Compound  Symmetry  Theory  Remark  Highest zone-center phonon frequency [cm-1]
cubic FeYSr$_{2}$O$_{6}$  Fm$\bar{3}$m  HSEsol  not the ground state; without LO-TO splitting  818